[PBEsol] CsCl-type AgLa (Pm-3m, no. 221): electronic density of states near the Fermi level (within about 0.2 eV) = 1.060 states/eV per atom, average Fermi velocity = 4.676 10⁵ m/s
[PBE] MoTe2, sheet, +0.75% uniaxial strain in its plane, at right angles to a shortest lattice vector: electronic density of states near the Fermi level (within about 0.2 eV) = 0.243 states/eV per atom, strain energy = 0.423 meV per atom, 2D uniaxial stress σ (positive in tension) = 0.372 N/m
[r2SCAN] SbNbSe4 (Cmmm, no. 65), at the lattice parameters of SbNbS4: electronic density of states near the Fermi level (within about 0.2 eV) = 0.420 states/eV per atom
[PBE] strontium indium silicide (SrIn2Si2) (P4mm, no. 99) (remark: doubtful): electronic density of states near the Fermi level (within about 0.2 eV) = 0.151 states/eV per atom
[rev-vdW-DF2] Ge2Si5C (Pmm2, no. 25), [010]–[001] shear strain: +3.6%: electronic density of states near the Fermi level (within about 0.2 eV) = 0.038 states/eV per atom
[revPBE] Li-Au-In-Sn compound Li4Au2InSn (R3m, no. 160): electronic density of states near the Fermi level (within about 0.2 eV) = 0.299 states/eV per atom
[PBEsol] MnP-type platinum silicide, -2.25% biaxial strain parallel to (010), zero out-of-plane strain: electronic density of states near the Fermi level (within about 0.2 eV) = 0.216 states/eV per atom, strain energy = 21.60 meV per atom, average in-plane stress (tensile positive) = -10.95 GPa
[PBEsol] Au2GeCO (Amm2): electronic density of states near the Fermi level (within about 0.2 eV) = 0.274 states/eV per atom
[r2SCAN+rVV10] AlBCTe (P3m1, no. 156): electronic density of states near the Fermi level (within about 0.2 eV) = 0.253 states/eV per atom, average Fermi velocity = 10.11 10⁵ m/s
[PBE] tetragonal La2CoO4 (I4/mmm) (remark: doubtful): electronic density of states near the Fermi level (within about 0.2 eV) = 0.467 states/eV per atom
[LDA (VWN)] CeAg2Ge2 (I4/mmm) (remark: doubtful): electronic density of states near the Fermi level (within about 0.2 eV) = 1.524 states/eV per atom, spin polarization P close to the Fermi level = 78.30 %
[PBEsol] hafnium niobium oxide (HfNb2O6) (I4/mmm, no. 139): electronic density of states near the Fermi level (within about 0.2 eV) = 0.936 states/eV per atom